Q: What does ωB97X-D3(BJ) give for the gas-phase insertion GeH4 + SiF2 → GeH3SiHF2?
A: The activation entropy at 298 K and 1 bar (from separated reactants, singlet path) is -134.8 J/(mol K) and the zero-point contribution to the activation enthalpy (from separated reactants, singlet path) is 3.1 kJ/mol.